Calculated properties

tungsten sulfide WS2 in P6_3/mmc, +1.2% isotropic strain within the (0001) plane by GW (G₀W₀@PBE) => calculated bandgap energy 1.35 eV; vs experiment: WS2 (P63/mmc): band gap 1.3 eV (single crystal, p-type)